DFT results

monoclinic MnMgOS [Cm, No. 8] by GGA-PBE -> mean distance between the Mg site and its first-shell neighbors 1.936 Å